SrPbZrTiO₆ in Pm, No. 6 | r2SCAN (remark: doubtful) | hole mass (harmonic mean over directions) 1.721 m_e